Computed values

According to r²SCAN+rVV10, aleksite (PbBi2Te2S2) has an effective mass of electrons of 0.15 m₀. At the r²SCAN+rVV10 level, C14H16N2S2 (P21/c, no. 14) shows an effective mass of electrons of 1.80 m₀. According to HSE06 + SOC, ordered InSb0.125As0.875 (F-43m, no. 216) has an effective mass of electrons of 0.02 m₀. At the r2SCAN level, PmTm3S6 (P21/m, no. 11) shows an effective mass of electrons of 0.70 m₀.